First-principles data

Q: What does r²SCAN+rVV10 give for the tetragonal MgF₂(100)/tetragonal AgYTe₂(100) interface?
A: The W_sep is 0.420 J m⁻², the shortest nearest-neighbour distance across the interface is 2.30 Å and the interface dipole barrier is -0.632 eV.

Q: What does r²SCAN+rVV10 give for the cubic NaCl(100)/rhombohedral MoS₂(0001) interface?
A: The W_sep is 0.247 J m⁻², the shortest nearest-neighbour distance across the interface is 3.56 Å and the interface dipole barrier is 0.0597 eV.

Q: What does r²SCAN+rVV10 give for P42/mnm CrO2(100) on Pm-3m TbHg(110)?
A: The W_sep is 3.95 J m⁻², the shortest nearest-neighbour distance across the interface is 2.11 Å and the interfacial contact potential is 2.61 eV.

Q: What does r²SCAN+rVV10 give for the cubic ErSb(100)/orthorhombic In₄Se₃(010) interface?
A: The shortest nearest-neighbour distance across the interface is 2.92 Å and the interface dipole barrier is -0.265 eV.

Q: What does r²SCAN+rVV10 with HSE06 band edges give for a bilayer with ZrSe₂ on top of MoTe₂?
A: The conduction band step from MoTe₂ to ZrSe₂ is -1.06 eV.

Task: estimate the r²SCAN+rVV10 with HSE06 band edges result for a rock-salt LiF(100)/cubic BaS(100) stack.
Answer: valence band step from BaS to LiF -4.61 eV and conduction band step from BaS to LiF 4.18 eV

Q: What does LDA give for a (111)-oriented surface of PaNi₂OsBe₂ [Cmmm] (spin-unpolarized)?
A: The E_vac − E_F is 4.47 eV.

Task: estimate the r²SCAN+rVV10 result for the rock-salt LiF(100)/tetragonal LaCuOSe(102) interface.
Answer: W_sep 0.511 J m⁻², shortest nearest-neighbour distance across the interface 1.98 Å and interface dipole barrier -0.558 eV